Simulation summary

formula & symmetry & method & remark & electron effective mass [m₀] \\
\hline
AuSO3 & P21/m & LDA+U & doubtful: the gap is so narrow that the bands may be inverted & 0.51 \\